DFT results

At the PBE level, B1 ZrN(001) surface (slab thickness = 11.5 Å) shows a vacuum work function of 2.3 eV. Measurements on ZrN (Fm-3m) find a work function of 3.9 eV.